DFT results

CuFeO(OH)2F (P-1)
functional: r²SCAN+U+rVV10
energy lowering from the most stable collinear to a spiral spin structure: 2.4 meV per magnetic atom
magnitude of the spin-spiral wave vector q: 293 ° per nm
pitch length of the magnetic spiral: 12 Å

LuMnSi (Pnma)
functional: DFT (r2SCAN)
energy lowering from the most stable collinear to a spiral spin structure: 0.0 meV per magnetic atom
magnitude of the spin-spiral wave vector q: 0 ° per nm
spin-spiral turn angle between the closest neighbors that turn, measured from collinear alignment: 0.00 deg

MnFeF5 (C2/c)
functional: r²SCAN+U
energy lowering from the most stable collinear to a spiral spin structure: 1.4 meV per magnetic atom
magnitude of the spin-spiral wave vector q: 257 ° per nm
pitch length of the magnetic spiral: 14 Å
spin-spiral turn angle between the closest neighbors that turn, measured from collinear alignment: 48 deg